DFT results

Crystal	Space group	Case	Functional	Remark	Result
the reaction MoF* → Mo* + F* on Mo(110)	-	-	harmonic transition-state theory on r2SCAN+rVV10//rev-vdW-DF2	the same calculation in rev-vdW-DF2 missed its lab check on barriers	log10 of the rate constant of the forward reaction in s⁻¹ at 200 °C 6.1; log10 of the rate constant of the forward reaction in s⁻¹ at 300 °C 7.2; log10 of the rate constant of the forward reaction in s⁻¹ at 400 °C 8.0; log10 k_b (s⁻¹ per site, unit coverages) at 300 °C 8.7
single Ti atom on free-standing graphene with a six-atom vacancy (one ring removed) whose 6 edge atoms are each terminated by one H	-	-	r2SCAN+rVV10	this method missed its lab check; a site away from the opening is lower	adsorption energy at the most stable site, relative to the isolated atom (positive = bound) 1.67 eV; E_f at the lowest-energy site (μ_Ti = bulk Ti) 3.20 eV; energy change from an adatom on the pristine sheet to the most stable site -0.18 eV
cubic diamond (carbon)	-	O interstitial, charge state 0, defect concentration 1×10²⁰ cm⁻³, T = 300 K, within the RTA	PBEsol (partly with r2SCAN force constants) + T-matrix and Boltzmann transport	the same calculation in r2SCAN missed its lab check; from a small supercell, whose images affect the defect strongly	phonon frequency f_50 at 50% of the accumulated κ_ph 7.9 THz; phonon mean free path at 50% cumulative thermal conductivity 990 nm
InGaZnO4 (R3m) with Ge on 25% of the Zn sites (3.1×10²¹ cm⁻³)	-	crystal with Ga and Zn in separate layers, periodic array of neutral dopants, at the undoped r2SCAN lattice, no spin-orbit coupling	TASK on r2SCAN geometries	not checked against measurements	Fermi level relative to the conduction band minimum of the undoped host at the same electron concentration with a jellium background 2.687 eV
Si(100)-(2×1), with one Cl on each dimer atom	-	surface Cl atom (bonded to Si of the adsorbate; 2.8 Å above the adsorbate-free surface's top heavy atom) beside reacted SiH2I2 (split into ClH2ISi (with Cl from the slab, with no bond to the surface) and I (on Si)), coverage 0.85 per nm²	r2SCAN ΔSCF on r2SCAN+rVV10 geometries	its lab check passed, but had no case like this; other products may be lower	Cl 2p3/2 binding energy (referenced to the vacuum level of the adsorbate-free surface, calibrated to one measured line) 205.34 eV
B3 aluminum arsenide	-	W substituting for Al	r2SCAN with HSE06 band edges	-	zero-phonon line for hole capture in charge state 0 1.48 eV; reorganization energy for hole capture by the q = 0 defect 0.20 eV; ⟨ħω⟩ (h⁺ capture, initial q = 0) 33 meV; lower limit of the Huang-Rhys parameter for hole capture at q = 0 6.1; ΔE_b (classical, nonradiative hole capture, q = 0) 2.04 eV; free-to-bound emission linewidth at 300 K (hole capture in charge state 0) 0.26 eV
Co single atom on suspended monolayer h-BN with a single V_N defect	-	adatom arriving from the upper side, at its relaxed position, 71-atom periodic layer	HSE06+rVV10 on r2SCAN+rVV10 geometries	-	top filled electronic level, measured from the vacuum level on the side where the atom sits -5.50 eV; lowest unoccupied molecular orbital (LUMO) energy with respect to the vacuum on the atom's side of the sheet -2.12 eV
amorphous In-Ga-Zn oxide (In:Ga:Zn = 1:2:1)	-	Ga atom (with a share of the trapped electrons; neighbours O at 1.88, 1.91, 1.98 and 2.15 Å; nearest metal In at 2.79 Å; 3.64 Å from the defect) at interstitial H (charge -1; as a hydroxyl; nearest metals Zn at 2.5 Å, Zn at 2.5 Å, Zn at 2.5 Å, Ga at 3.2 Å and Ga at 3.2 Å)	r2SCAN ΔSCF	not checked against measurements; a learned potential made the glass; metals trap two of the electrons, and in HSE06 such forms are almost never as stable as charge +1; includes a lasting rearrangement of the glass; without the cell's charged background, about 0.2 eV higher per unit of positive charge	Ga 2p core-level binding energy shift relative to the Ga average in the defect-free film -0.36 eV
amorphous SiO2 with 4.1 Si-CH3 per nm²	-	etch step (*O)3Si(CH3) + HF(g) + H2O(g) → (*O)3SiF + CH4(g) + H2O(g) (HF replacing CH3, with H2O as the proton's relay), site with one Si atom initially bonded to three O (1.62, 1.64, 1.67 Å) and one C (1.85 Å), 1.45 nm² surface cell	r2SCAN+rVV10	one patch of a glass that a learned potential made; one site of one small amorphous model	zero-point energy correction to the activation barrier, relative to the adsorbed state -0.08 eV; ZPE(TS) − ZPE(separated reactants) 0.10 eV; ZPVE correction to the pre-reaction co-adsorption energy of both molecules 0.18 eV
intact O2 molecule in the interstitial space of amorphous In–Ga–Zn oxide (In/Ga/Zn = 4/2/3)	-	adjacent to a void, where the 0 charge state is a spin-triplet O2 molecule with one O coordinated to no cation and the other to In at 2.59 Å, Fermi energy at the conduction band edge, with respect to gaseous O2	HISS	a learned potential made the glass; not checked against measurements, and a related check on crystals missed; without dispersion; one site in one model	defect formation energy, q = 0 1.01 eV; defect formation energy, q = -2 -0.80 eV
Ba2Bi3	Immm	r2SCAN-optimized geometry with lattice parameters a < b < c	PBEsol + Boltzmann transport with a constant mean free path	not checked against measurements; without dispersion, so weakly bound layers or chains may lie too far apart	orbital MR (B ⊥ I, Bλ = 100 T nm, three-axis average) 2.2 %; orbital MR (B ⊥ I, Bλ = 1000 T nm, three-axis average) 48 %; longitudinal Lorentz-force magnetoresistance Δρ/ρ_0 (three-axis mean, B × mean free path = 100 T nm) 1.3 %; longitudinal Lorentz-force magnetoresistance Δρ/ρ_0 (three-axis mean, B × mean free path = 1000 T nm) 20 %
bare Ru(0001)	-	H2O adsorbed on a full inhibitor layer of benzaldehyde (bound by benzaldehyde → C7H5O* + ½ H2; 2.5 per nm²), 1.57 nm² cell	optB88-vdW//r2SCAN+rVV10	r2SCAN+rVV10 missed its lab check on layers' densities and losses; includes a rearrangement of the surface	non-dissociative adsorption energy (negative if bound) -0.60 eV